{"compound": "a bilayer of WSSe (S-W-Se from the bottom) on WSSe (Se-W-S from the bottom) sliding from AbA BcB to AbA CaC stacking", "system": "under a vertical pressure of 8 GPa, sites lettered from the bottom, anions in capitals", "method": "rev-vdW-DF2", "remark": "the same calculation in r2SCAN+rVV10 missed its lab check; sensitive to the choice of valence shells", "shear domain wall width (Frenkel-Kontorova model) [nm]": 2.11}
{"compound": "surface reaction SiCH₃* + H* → CH₄* + Si* on the Si-terminated Mo₅Si₃(110) surface", "method": "harmonic transition-state theory on RPBE//rev-vdW-DF2", "remark": "a lower path, on which other bonds change too, may exist", "log10(kf/s⁻¹) at 200 °C, per site at unit coverages": -13.9, "log10(kf/s⁻¹) at 300 °C, per site at unit coverages": -9.1, "log10(kf/s⁻¹) at 400 °C, per site at unit coverages": -5.8, "base-10 logarithm of the per-site reverse rate constant in s⁻¹ at 300 °C and unit coverages": -5.9}
{"compound": "bixbyite In₂O₃", "space_group": "Ia3̄", "system": "Sn–vacancy complex (Sn_In–Va_O), In site type: 6 × O at mean 2.19 Å, spin polarization 1 μB at q = +2 and 0 μB at q = +1", "method": "HSE06", "remark": "one charge is never the lowest (negative U); the pair isn't bound at some charges", "mass-weighted displacement ΔQ between charge states +2 and +1 [amu^½ Å]": 3.36, "max. atomic displacement, +2/+1 [Å]": 0.23}
{"compound": "6-atom zinc cluster on the (111) surface of iridium", "system": "lowest-energy geometry found, no chemical reaction with the support", "method": "r2SCAN+rVV10", "remark": "this method missed its lab check", "−E_form per atom of the adsorbed cluster, relative to isolated adatoms (positive = stable) [eV]": 0.20, "binding energy of one atom to the rest of the adsorbed cluster, relative to an isolated adatom (positive if bound) [eV]": 0.40, "energy per metal atom referenced to the bulk phase of the metal [eV]": -0.59, "binding energy per atom relative to free atoms (positive = bound) [eV]": 2.28, "fragmentation energy into adsorbed clusters of 3 and 3 atoms [eV]": 0.46}
{"compound": "monoclinic ZrO2", "space_group": "P21/c", "system": "C on O's site next to Y on Zr's site, charge 0, spin 1/2, on the O site with 3 Zr at a mean 2.09 Å, about C1 symmetry, nucleus: Y with 6 O at 2.17 to 2.36 Å and 1 C at 2.87 Å, part of the defect, 2.87 Å from the atom with the most spin", "method": "HSE06", "remark": "the isotropic part lacks core polarization", "yttrium-89 principal hyperfine coupling closest to zero [MHz]": 1.21, "⁸⁹Y hyperfine A-tensor eigenvalue of second-largest magnitude [MHz]": 1.63, "largest-magnitude principal value of the ⁸⁹Y hyperfine tensor [MHz]": 1.94}
{"compound": "amorphous mixed oxide of indium, gallium and zinc in the atomic proportions 5:1:6", "system": "O atom (bonded to 4 In at 2.11 to 2.39 Å), quenched structure 6, no defects", "method": "LAK on r2SCAN geometries", "remark": "such values missed their lab check; a learned potential made the glass", "NQCC C_Q for ¹⁷O [MHz]": -3.12}
{"compound": "transition state of the gas-phase ligand exchange Rh(Me-amd)(CO)2 + Zn(C2H5)2 → Rh(C2H5)(CO)2 + Zn(Me-amd)(C2H5)", "system": "singlet path; Me-amd: N,N'-dimethylacetamidinate", "method": "ωB97X-D3(BJ)", "modulus of the imaginary frequency ω‡ [1/cm]": 107, "Hirshfeld group charge Q of the atoms originating from the first reactant [e]": 0.12}
{"compound": "Sn solute at the fcc Rh Σ3 (111)[11̄0] STGB (coherent twin)", "system": "areal solute density 1.33 atoms/nm²", "method": "RPBE", "remark": "the same calculation in r2SCAN missed its lab check; the solute's site lies off the boundary plane", "most negative segregation energy among the sites, from the most stable site in bulk Rh (negative = attractive) [eV]": -0.03}
{"compound": "a-GeSe", "system": "one H2O molecule, at the limiting aperture of a single model cell, centered 1.98 Å from the closest atom of the undeformed glass, with a nearest contact of 2.06 Å from diffusant H to network Se", "method": "r2SCAN+rVV10", "remark": "a learned potential made the glass; a lower path may be missing", "jump length across the barrier [Å]": 3.5, "maximum host-atom displacement between the endpoints of the migration step [Å]": 0.7, "ΔE‡ for that one hop from the shallower to the deeper site (coarser settings) [eV]": 0.26, "barrier height of that single hop above the lower of its two minima, at coarser numerical settings [eV]": 1.00}
{"compound": "hydroxyl-terminated beta-Ga₂O₃ (010) surface carrying 5.8 OH/nm² at terminal sites and 5.8 OH/nm² at bridging sites", "system": "O atom (in CHO2; bonded to C, and to Ga of the surface; accepting an H bond from O) of reacted HCOOH (split into CHO2 (on Ga) and H (on O)), θ = 0.73 nm⁻²", "method": "r2SCAN ΔSCF on r2SCAN+rVV10 geometries", "remark": "not checked against measurements; other products may be lower", "O 1s core-level shift (CLS) from the line of O bound to C in gas-phase HCOOH [eV]": -1.68, "initial-state term of ΔEB(O 1s) relative to O attached to C in HCOOH gas [eV]": 0.34, "final-state component ΔE_final of the O 1s shift from O bonded to C in HCOOH gas [eV]": -2.02}
{"compound": "the gas-phase protolysis Ta(OH)Cl4 + H2O → Ta(OH)2Cl3 + HCl", "method": "transition-state theory with Eckart tunneling on r2SCAN-D4//ωB97X-D3(BJ)", "remark": "the same calculation in ωB97M-V missed its lab check on rates", "log10 of the bimolecular rate constant in cm³/(molecule·s) at 100 °C (high-pressure limit)": -13.1, "log10 of the bimolecular rate constant in cm³/(molecule·s) at 200 °C (high-pressure limit)": -13.2, "log10 of the bimolecular rate constant in cm³/(molecule·s) at 300 °C (high-pressure limit)": -13.2, "log10 of the bimolecular rate constant in cm³/(molecule·s) at 400 °C (high-pressure limit)": -13.2}
{"compound": "hydroxylated (0001) face of La₂O₃ in the hexagonal phase with an areal density of 10.0 OH per nm²", "system": "band of the O-H stretch of OH bonded to two La (one mode per cell) at the reacting site after the step O-H* + HfCl4 → O-HfCl3* + HCl, computational cell 1.2 nm² in area", "method": "r2SCAN+rVV10", "remark": "one of several forms of this termination; the product may have lower forms", "mean internuclear distance r of the bonds taking part in the stretch [Å]": 0.961, "Cartesian spring constant between the bonded atoms along the internuclear axis [eV/Å²]": 50.4}
{"compound": "ordered In₀.₅Al₀.₅P", "space_group": "P4̄m2", "system": "Na replacing Al", "method": "HSE06", "trap level Et − Ev (0/−1) [eV]": 0.29, "trap depth Ec − Et (0/−1) [eV]": 1.98, "trap level Et − Ev (−1/−2) [eV]": 0.67, "trap depth Ec − Et (−1/−2) [eV]": 1.60}
{"compound": "reaction Ru(acac)2(CO)2* → Ru(CH3C(O)CC(CH3)O)(acac)(CO)2* + H* on Al-terminated RuAl(100) precovered with 14.9 Al per nm²", "system": "1.61 nm² cell, acac: acetylacetonate", "method": "harmonic transition-state theory on RPBE//rev-vdW-DF2", "remark": "the program warned about an electronic state; an adsorbed state may be short-lived; the layer is metastable; may be too fast, as any rise to the separated fragments isn't counted; the reactant is unbound in this method, so this means little", "decadic logarithm of the forward rate coefficient in s⁻¹ at 200 °C": -3.4, "decadic logarithm of the forward rate coefficient in s⁻¹ at 300 °C": -0.6, "decadic logarithm of the forward rate coefficient in s⁻¹ at 400 °C": 1.4}
{"compound": "decomposition of SiHCl₃* into SiCl₃* and H* over Ni/Si-terminated NiSi(010) (lattice constants ordered b < a < c)", "method": "harmonic transition-state theory on rev-vdW-DF2", "remark": "this method missed its lab check on barriers", "decadic logarithm of the forward rate coefficient in s⁻¹ at 200 °C": 12.4, "decadic logarithm of the forward rate coefficient in s⁻¹ at 300 °C": 12.4, "decadic logarithm of the forward rate coefficient in s⁻¹ at 400 °C": 12.4, "base-10 logarithm of the per-site reverse rate constant in s⁻¹ at 300 °C and unit coverages": 7.6, "log10 of the reactive sticking probability at 300 °C": 0.0}
{"compound": "gaseous Ga(NH2)(NHtBu)2⁻", "system": "doublet, anion of: amidobis(tert-butylamido)gallium", "method": "ωB97X-D3(BJ)", "remark": "the ion is at best metastable", "shortest Ga–N bond length (central atom to ligand) [Å]": 1.932, "longest center-to-ligand Ga–N distance [Å]": 1.944, "minimum bond angle θ(N–Ga–N) [deg]": 103, "largest ∠N–Ga–N [deg]": 114}
{"compound": "Ge", "space_group": "Fd3̄m", "system": "ordered alloy formed by replacing 1 out of every 16 Ge atoms with O, neutral Imm2 Ge₁₅O cell, (111)[112̄] shear, other stress components relaxed", "method": "r²SCAN", "remark": "the cell distorts with no load, and only one orientation of that was followed", "separation of the neighboring germanium atoms pulled apart most when sheared to 0% strain [Å]": 2.599, "separation of the neighboring germanium atoms pulled apart most when sheared to 1.4% strain [Å]": 2.607, "separation of the neighboring germanium atoms pulled apart most when sheared to 3.5% strain [Å]": 2.618, "separation of the neighboring germanium atoms pulled apart most when sheared to 7% strain [Å]": 2.637, "separation of the neighboring germanium atoms pulled apart most when sheared to 10.5% strain [Å]": 2.656, "separation of the neighboring germanium atoms pulled apart most when sheared to 14% strain [Å]": 2.676}
{"compound": "the reaction SiH4* → SiH3* + H* on Si-terminated tetragonal MoSi2(112) precovered with 6.5 Br per nm²", "system": "1.24 nm² cell", "method": "r2SCAN+rVV10//rev-vdW-DF2", "remark": "the same calculation in rev-vdW-DF2 missed its lab check on clean surfaces' barriers; the surface itself rearranges; the layer has a lower arrangement that the search missed; the layer rearranges into a higher form than its reference, and a lower one may exist", "ETS − EIS, with the adsorbed reactant as initial state [eV]": 0.51}
{"compound": "anatase TiO₂ co-doped with 2 La and 1 W on Ti sites per 16 formula units", "system": "most stable configuration found, cell and ions fully relaxed, P1 symmetry, ideal anatase axes (a ≤ b), single-domain response at fixed strain, T = 0 K", "method": "PBEsol", "remark": "the same calculation in r2SCAN+rVV10 missed its lab check; the cell is polar, so this may be a frozen ferroelectric's response", "average static dielectric constant": 44.2, "static k-value in the a direction": 47.1, "static dielectric constant along b": 59.7, "c-axis static κ": 25.9}
{"compound": "ordered Hf₀.₅Zr₀.₅O₂", "space_group": "Pc", "system": "Si–vacancy complex (Si_Hf–Va_O), O site, CN = 2 Hf + 2 Zr, ⟨d⟩ = 2.19 Å, M = 1 μB (q = +1) and 0 μB (q = 0), metastable geometry for q = 0", "method": "HISS", "remark": "one charge is never the lowest (negative U); such values missed their lab check", "free-to-bound emission linewidth at 0 K (electron capture in charge state +1) [eV]": 0.48}
{"compound": "amorphous mixed oxide of indium, gallium and zinc in the atomic proportions 1:3:2", "system": "In atom (bonded to 6 O; 3.98 Å from the defect) at interstitial H (charge -1; as H on metal; nearest metals Zn at 1.7 Å, Zn at 1.7 Å, Ga at 2.6 Å, Ga at 3.0 Å and Zn at 3.6 Å)", "method": "LAK on r2SCAN geometries", "remark": "such values missed their lab check, which had only other elements; a learned potential made the glass; usually not the lowest form at this charge", "C_Q(¹¹⁵In) [MHz]": 268}
{"compound": "amorphous InGaZnO₄ bearing 6.9 OH groups per square nanometer", "system": "N atom (in C8H19N2OW; bonded to C and W, and to Ga of the surface) of the adsorbed product of the step O-W(NtBu)2(NMe2)* + H2O → O-W(NtBu)2(OH)* + HNMe2 (earlier: W(NtBu)2(NMe2)2 binds at O-H and loses NMe2 as HNMe2), θ = 0.86 nm⁻²", "method": "PBEsol ΔSCF on r2SCAN+rVV10 geometries", "remark": "not checked against measurements; one small patch, and a learned potential made the glass; the surface is metastable, as it has a lower form; the product may have lower forms", "core-level N 1s binding-energy shift (relative to N bonded to C and W in gaseous W(NtBu)2(NMe2)2) [eV]": -0.02}
{"compound": "Ru", "space_group": "P6₃/mmc", "system": "(0001) cleavage with Hf replacing Ru atoms at the fracture plane, 3.95 Hf atoms/nm² (1 per 4 primitive surface cells), charge-neutral supercell, cleaved between atomic layers 2.13 Å apart", "method": "RPBE on rescaled r2SCAN geometries", "remark": "not checked against measurements", "relaxed work of separation W_sep (both surfaces combined) [J/m²]": 4.47}
{"compound": "alpha-Al₂O₃", "system": "C replacing O, total magnetic moment 1 μB for q = -1 and 0 μB for q = -2, metastable configuration at q = -1", "method": "HISS", "remark": "such values missed their lab check", "free-to-bound emission linewidth at 0 K (electron capture in charge state -1) [eV]": 0.78, "0 K emission peak width (FWHM) for capture of a VBM hole by the -2 charge state [eV]": 0.77}